We ran DFT (PBEsol) on In₃PAs₂ [Pmm2, no. 25] and found that its E_f is -0.19 eV/atom.

When SrPbTi₂O₆ [Imm2, no. 44] is calculated with SevenNet-0 (machine-learned potential), the E_f is -2.76 eV/atom.

When HgO [F-43m] is calculated with PBE+D3(BJ), the E_f is -0.20 eV/atom. Experiment gives HgO (red, orthorhombic, Pnma) a formation enthalpy of -90.7 kJ/mol (298 K).

We ran r2SCAN meta-GGA on V₂CP MAX phase [P6₃/mmc, no. 194] and found that its E_f is -0.81 eV/atom.

When VSe [Cmcm] is calculated with r2SCAN meta-GGA, the E_f is -1.06 eV/atom.

When Mo4S5Se3 [Pm] (Pm order with 55% unlike pairs) is calculated with DFT-LDA, the E_f is -0.95 eV/atom.

We ran DFT (PBEsol) on galaxite (manganese aluminate) and found that its E_f is -2.60 eV/atom. Experiment gives it a formation enthalpy of -2100 kJ/mol (298 K).

We ran PBE+D3(BJ) on InBAsN [R3m, no. 160] and found that its E_f is -0.10 eV/atom.